With PBE0-D3(BJ)//ωB97X-D3(BJ), we obtain for gas-phase TaO(NH2)3 fragmenting into Ta(NH2)3 and atomic oxygen (remark: not checked against measurements) a D_0 of 8.34 eV.
Calculations on vapor-phase Nb(NH2)5 splitting into neutral Nb(NH2)4 and NH2 fragments with ωB97M-V//ωB97X-D3(BJ) (remark: not checked against measurements) yield a D_0 of 2.69 eV.
Calculations on the gas-phase dissociation SiEtCl2 → SiCl2 + C2H5 with r2SCAN-D4//ωB97X-D3(BJ) (remark: not checked against measurements) yield a D_0 of 1.96 eV.
With r2SCAN-D4//ωB97X-D3(BJ), we obtain for gas-phase PtI2 fragmenting into PtI and atomic iodine (remark: not checked against measurements; includes a large, rough spin-orbit shift) a D_0 of 3.14 eV.
With PBE0-D3(BJ)//ωB97X-D3(BJ), we obtain for the gas-phase dissociation InMe2(NC4H8) → InMe2 + NC4H8 (ligand: pyrrolidino) (remark: not checked against measurements) a D_0 of 2.48 eV.
With ωB97M-V//ωB97X-D3(BJ), we obtain for gas-phase CoH(CO)4 fragmenting into Co(CO)4 and atomic hydrogen (remark: not checked against measurements; the double hybrid and the other functionals disagree) a D_0 of 2.50 eV.
With r2SCAN-D4//ωB97X-D3(BJ), we obtain for vapor-phase ZrF3(NH2) splitting into neutral ZrF3 and NH2 fragments (remark: not checked against measurements) a D_0 of 4.19 eV.
Calculations on the gas-phase dissociation SiH(NEt2)2 → Si(NEt2)2 + H with ωB97M-V//ωB97X-D3(BJ) (remark: not checked against measurements) yield a D_0 of 1.78 eV.
With ωB97M-V//ωB97X-D3(BJ), we obtain for gas-phase BF2I fragmenting into BF2 and atomic iodine (remark: not checked against measurements) a D_0 of 3.53 eV.
Calculations on the gas-phase dissociation Zr(SH)2 → Zr(SH) + SH with CCSD(T)//ωB97X-D3(BJ) (remark: not checked against measurements; a ground state's spin is unsure) yield a D_0 of 4.20 eV.
Calculations on the gas-phase dissociation SiMe(OH)2 → Si(OH)2 + CH3 with ωB97M-V//ωB97X-D3(BJ) (remark: not checked against measurements) yield a D_0 of 1.58 eV.
With ωB97M-V//ωB97X-D3(BJ), we obtain for the C2HF + H dissociation channel of the isolated CHF=CH molecule (parent molecule: 2-fluorovinyl radical) (remark: not checked against measurements) a D_0 of 2.05 eV.
With PBE0-D3(BJ)//ωB97X-D3(BJ), we obtain for the gas-phase dissociation Rh(Me-amd)(cod) → Rh(cod) + Me-amd (Me-amd: N,N'-dimethylacetamidinato, cod: 1,5-cyclooctadiene) (remark: not checked against measurements) a D_0 of 3.73 eV.
Calculations on the gas-phase dissociation BMe2(PH3) → BMe(PH3) + CH3 with ωB97M-V//ωB97X-D3(BJ) (remark: not checked against measurements; a ground state's spin is unsure) yield a D_0 of 3.99 eV.
Calculations on the gas-phase dissociation TaCl4(OiPr) → TaCl4 + OiPr with B2GP-PLYP-D3(BJ)//ωB97X-D3(BJ) (remark: not checked against measurements) yield a D_0 of 4.45 eV.
Calculations on the gas-phase dissociation SnF4(PMe3) → SnF4 + PMe3 with PBE0-D3(BJ)//ωB97X-D3(BJ) (remark: not checked against measurements) yield a D_0 of 1.50 eV.
With ωB97M-V//ωB97X-D3(BJ), we obtain for the gas-phase dissociation Ti(OMe)3 → Ti(OMe)2 + OCH3 (remark: not checked against measurements) a D_0 of 4.54 eV.
Calculations on the gas-phase dissociation AlMe2(hfac) → AlMe2 + hfac (hfac: hexafluoroacetylacetonato) with ωB97M-V//ωB97X-D3(BJ) (remark: not checked against measurements) yield a D_0 of 6.06 eV.
With B2GP-PLYP-D3(BJ)//ωB97X-D3(BJ), we obtain for the gas-phase dissociation GeCl(OEt) → Ge(OEt) + Cl (remark: not checked against measurements) a D_0 of 4.28 eV.
With PBE0-D3(BJ)//ωB97X-D3(BJ), we obtain for gas-phase RhCl(CO) fragmenting into Rh(CO) and atomic chlorine (remark: not checked against measurements; a ground state's spin is unsure) a D_0 of 3.40 eV.
With CCSD(T)//ωB97X-D3(BJ), we obtain for vapor-phase SiCl(NH2)2 splitting into neutral SiCl(NH2) and NH2 fragments (remark: not checked against measurements) a D_0 of 2.47 eV.
With PBE0-D3(BJ)//ωB97X-D3(BJ), we obtain for the gas-phase dissociation Zr(OtBu)4 → Zr(OtBu)3 + OtBu (remark: not checked against measurements) a D_0 of 4.87 eV.
With r2SCAN-D4//ωB97X-D3(BJ), we obtain for the Hf + F dissociation channel of the isolated HfF molecule (remark: not checked against measurements; an atom's spin-orbit lowering may be too small) a D_0 of 6.90 eV.
With r2SCAN-D4//ωB97X-D3(BJ), we obtain for the gas-phase dissociation SiCpMe3 → SiMe3 + Cp (remark: not checked against measurements) a D_0 of 2.96 eV.